Simulation summary

crystal  space group  case  functional  result
tetragonal AlZnNi  P4_2/mmc, No. 131  lattice fixed to that of NiZnGa  hybrid DFT (HSE06)  D(E) averaged from about 0.2 eV below to about 0.2 eV above EF 0.281 states/eV per atom; largest atomic spin magnetic moment 0.029 μB
trigonal PtSSe  P-3m1, No. 164  -  rVV10  heat of formation -0.39 eV per atom
orthorhombic Mo4WNb  Cmm2, No. 35  -  DFT-PBEsol  D(E) averaged from about 0.2 eV below to about 0.2 eV above EF 0.517 states/eV per atom; arithmetic mean of the Voigt and Reuss shear moduli 118.4 GPa; polycrystalline Young's modulus (Hill) 309.5 GPa; VRH Poisson's ratio 0.307; vL (polycrystal) 6.048 km s⁻¹; transverse acoustic velocity vT in polycrystalline form 3.190 km s⁻¹
monoclinic RbCsH4N2  Pm, No. 6  (001)-plane biaxial strain: +3%, cell clamped out of plane  hybrid DFT (HSE06)  calculated direct gap Eg,dir 3.205 eV